RbKNiF6 [F-43m] was studied in DFT-PBE (remark: doubtful: it includes the strain energy of another functional's geometry), where its mixing energy relative to K₂NiF₆ and Rb₂NiF₆ in the Fm3̄m structure equals 3.889 meV per atom.